r2SCAN molecular dynamics predicts that a primary Se recoil in tungsten(IV) selenide (2H polytype, bonded to 3 W, 150-atom cell at 0 K, at r2SCAN+rVV10's lattice, kicked about 3° off [10-10], 65° from pointing at a bonded neighbour, on a line that passes 1.5 Å from the W atom 3.9 Å ahead) (remark: not checked against measurements) has an Ed (any lasting lattice damage) of 49.1 eV and a minimum recoil energy to create a vacancy–interstitial pair of either the recoiling atom or another atom of 49.1 eV.